Simulation summary

NbW2Ga6 [C222] by PBEsol → energy of formation 0.0 eV/atom